DFT results

α-Ti [P63/mmc] (-3.6% biaxial strain in the (0001) plane) was studied in DFT (PBEsol), where its strain normal to the (0001) plane equals 3.276 %.
Within r2SCAN meta-GGA, hexagonal lanthanum oxysulfide ((0001) plane strained biaxially by +2.4%) is found to have a strain normal to the (0001) plane of -2.049 %.